[transition-state theory on ωB97M-V//r²SCAN+rVV10] OH-terminated amorphous Al2O3 (7.2 OH nm⁻²), Mo(CO)6 adsorbed on a full inhibitor layer of hexanethiol (bound by HexSH + OH* → C6H13S* + H2O; 4.5 per nm²), less one molecule per cell,, simulation cell cross-section 1.11 nm² (remark: not checked against measurements; one patch of a glass that a learned potential made; the slab has a lower form; with estimated vibrations): Arrhenius activation energy of molecular desorption (250 °C) = 0.48 eV, log10 of the rate constant of molecular desorption in s⁻¹ (150 °C) = 10.7, log10 of the rate constant of molecular desorption in s⁻¹ (250 °C) = 11.8, log10 of the rate constant of molecular desorption in s⁻¹ (350 °C) = 12.6
[transition-state theory on r²SCAN+rVV10 with PBEsol's prefactor] a single Pd adatom on Pd(100) (remark: this method missed its lab check on barriers; the slab's magnetism may be an artefact): rate per path of hopping in the easiest direction (25 °C) = 0.043 s⁻¹, rate per path of hopping in the easiest direction (100 °C) = 26 s⁻¹, rate per path of hopping in the easiest direction (250 °C) = 38000 s⁻¹, rate per path of hopping in the easiest direction (400 °C) = 2.1e+06 s⁻¹
[HSE06 hybrid DFT] V_O in a-In-Ga-Zn-O (In:Ga:Zn = 4:1:1), 174-atom model no. 2, EF = E_CBM, chemical potential from ½O2 (remark: a learned potential made the glass; not checked against measurements): formation energy at the most stable site (charge 0) = 2.36 eV
[r2SCAN meta-GGA] amorphous InGaZnO4, O atom (bonded to 1 In, 1 Ga and 2 Zn; 2.94 Å from the defect) at interstitial H (charge -1; as a hydroxyl; nearest metals Zn at 2.6 Å, Zn at 2.7 Å, In at 2.7 Å, Ga at 3.1 Å and Ga at 3.3 Å) (remark: not checked against measurements; a learned potential made the glass; metals trap two of the electrons, and in HSE06 such forms are almost never as stable as charge +1; includes a lasting rearrangement of the glass; without the cell's charged background, about 0.2 eV higher per unit of positive charge; with the core hole its sign may differ): initial-state O 1s binding-energy shift (relative to its element's mean in the defect-free film) = 0.05 eV, initial-state O 1s binding-energy shift (relative to the same atom without the defect) = 0.27 eV